First-principles data

When one H2 molecule in Ga₂O₃ glass (lowest-energy site in one cell, centered 2.35 Å from the nearest atom of the pristine glass, shortest contact H–Ga 2.37 Å) is calculated with PBE0-D3(BJ) on r²SCAN+rVV10 geometries (remark: not checked against measurements; a learned potential made the glass; bonds of the glass change; for the intact gas, which may also react with the glass), the incorporation energy relative to the isolated gas species (negative if bound) is 0.26 eV.